compound	symmetry	theory	magnetocrystalline anisotropy coefficient [MJ/m³]	magnetic anisotropy energy (MAE) [meV per magnetic atom]
Mo2FeB2	P4/mbm	r2SCAN+SOC	0.59	0.19
Ta₄Nb₃Co₆	R3̄m, no. 166	r2SCAN+SOC	1.22	0.24
Mn₃Ni₁₂Ag	P4/mmm, no. 123	r2SCAN+SOC	-0.056	-0.0043
CoIr₅Al₆	Cmmm, no. 65	r2SCAN+SOC	0.46	0.45